Computed values

Formula, System, Functional, Remark, Transition-state energy relative to the separately adsorbed reactants [eV]
surface reaction of acac ligands with adsorbed CH3CH2OH to adsorbed Hacac and CH3CH2O on Rh(111), "Hacac: acetylacetone (enol), acac: acetylacetonate", rev-vdW-DF2, this method missed its lab check; a lower minimum lies just before the saddle, 0.11
reaction dmbd* + O* → CH3C(CH)C(CH2)CH3* + OH* on Ru(10-11), "dmbd: 2,3-dimethylbutadiene", optB88-vdW//rev-vdW-DF2, the same calculation in rev-vdW-DF2 missed its lab check, 1.25
the reaction CH2C(C)CH2* + O* → CH2C(C)CH* + OH* on Mo(111), -, RPBE//rev-vdW-DF2, -, 0.80
reaction Ir(MeCp)(chd)* + O* → Ir(cyclo[CH2CHCHCHCHCH])(MeCp)* + OH* on Ir(111) precovered with 5.0 O per nm², "1.61 nm² cell, chd: 1,3-cyclohexadiene", r²SCAN+rVV10//rev-vdW-DF2, the same calculation in rev-vdW-DF2 missed its lab check on clean surfaces' barriers, 1.31